DFT results

amorphous Al₂SiO₅ network, reaction Si-O + HF → Si-F + H-O of one molecule with one Si-O bond, one scissile bond (1.58 Å, chosen for a low TS), attacked Si center bound to 4 O, leaving-group O to 1 Si and 1 Al at 142° to the scissile bond; r2SCAN+rVV10 (remark: not checked against measurements; a learned potential made the glass; the search is unsure in glasses with a metal); energy of the molecule beside the bond before it reacts (relative to the free gas and the empty glass): -0.77 eV